Calculations on perovskite barium metastannate with DFT-r2SCAN yield a ρ$_{calc}$ of 7.16 g/cm³, an energy relative to competing phases of -36 meV/atom and a cohesive energy E$_c$ of 5.23 eV per atom. In the lab, it shows a density of 7.24 g/cm³ (cubic, 298 K).
With vdW-DF-cx, we obtain for TaOBr$_2$ (No. 59) an exfoliation energy (E$_{exf}$) of 15.0 meV/Å^2.